LAK gives Sb at the Mg position (SbMg) in monoclinic Mg2C3 (magnesium sesquicarbide) in C2/m (1 in every 24 substituted) (remark: doubtful: it includes the strain energy of another functional's geometry) a ΔE_sub of 5.10 eV.